When half-Heusler TaIrGe is calculated with PET-MAD-S 1.6 (machine-learned potential), the Hill shear modulus is 79.01 GPa, the modulus of elasticity (Hill average) is 208.2 GPa, the C11 is 265.6 GPa, the C12 is 153.1 GPa, the C44 is 99.20 GPa and the Voigt-Reuss-Hill Poisson ratio ν_VRH is 0.318.